Computed values

| Compound | Space group | Case | Theory | Calculated band gap [eV] |
|---|---|---|---|---|
| TaV2W2Mo | Amm2, orthorhombic | lattice fixed to that of TaNb2W2Mo | hybrid DFT (HSE06) | 0.00 |
| Ir2Ni | P-3m1, trigonal | - | hybrid DFT (HSE06) | 0.00 |